formula  symmetry  case  measured  functional  remark  net spin moment [μB/atom]
C1 Co3 Rh1  Pm3̄m, no. 221  in the unit cell of RhCo₃N  -  DFT (r2SCAN)  -  1.30
VOCl  -  sheet  -  DFT (r2SCAN)  -  0.67
copper dibromide (CuBr₂)  Pa3̄, no. 205  -  -  hybrid DFT (HSE06)  doubtful  0.33
D019 MoCo3  P63/mmc  -3% uniaxial strain along [1-100]  -  DFT (LDA)  -  0.06
Hf2MoSe6  C2/m  -  -  rev-vdW-DF2  -  0.10
In1 Mn1 Nb1  P6₃/mmc, no. 194  -  -  HISS  -  0.86
Ca1 Cu1 Fe1 Ge2  I4̄m2, no. 119  -  -  vdW-DF-cx  not the ground state  0.41
L12 PtNi₃  -  ferromagnetic (111) sheets with alternating magnetization  PtNi3 (Cu3Au type, Pm-3m): saturation moment per atom = 0.415 μB (0 K, ordered state)  OFR2  -  0.00